Calculated properties

- TiIrCoAl (F-43m), on the lattice of HfIrCoAl: optB86b-vdW+SOC net magnetization 0.2 μB/atom
- Fr₂MoAgI₆ (#225): HSE06 net magnetization 0.3 μB/atom
- rutile VO₂: PBEsol net magnetization 0.3 μB/atom
- NbCo₂ (#71): PBEsol net magnetization 0.5 μB/atom
- Mn₂CoPt (#123): MGGAC net magnetization 2.4 μB/atom
- Zr₂VFe₃ (#166), at 8 GPa: r2SCAN (remark: doubtful) net magnetization 0.6 μB/atom
- Fe₃GaPb₂ (#191): PBEsol net magnetization 0.0 μB/atom
- ScPtCoIn (F-43m): r2SCAN net magnetization 0.3 μB/atom